We ran LDA on K2SrI4 in C2/m and found that its calculated minimum direct band gap is 3.391 eV.